formula  system  theory  remark  log10 of the uptake selectivity for Cu(110) over HfO$_{2}$ (ratio of rates) at 150 °C  log10 of the uptake selectivity for Cu(110) over HfO$_{2}$ (ratio of rates) at 250 °C  log10 of the uptake selectivity for Cu(110) over HfO$_{2}$ (ratio of rates) at 350 °C
clean copper (110) versus OH-terminated amorphous HfO$_{2}$ (6.7 OH/nm²)  initial uptake of tetrakis(dimethylamido)hafnium after the inhibitor butanethiol (100 Pa; a layer with a one-molecule gap in each cell wherever it stays), precursor partial pressure 10 Pa  transition-state theory on optB88-vdW//r2SCAN+rVV10 (no better than guessing on published processes)  r2SCAN+rVV10 missed its lab check on sticking probabilities; first steps on ideal surfaces, not a film's selectivity; one patch of a glass that a learned potential made; this approach missed its lab check on selectivity; uptake on Cu(110) is rough; uptake on HfO2 is rough  -22.9  -20.3  -18.0